Ir3Si5 (P21/c): theory against experiment

Density. Calculations give 10.2 g/cm³ with HSE06 hybrid DFT and 10.07 g/cm³ with r2SCAN meta-GGA. Experiment gives 10.17 g/cm³ (monoclinic).

Band gap. Calculations give 1.09 eV with r2SCAN meta-GGA and 1.50 eV with HSE06 hybrid DFT. In the lab it is 1.2 eV (monoclinic, 300 K).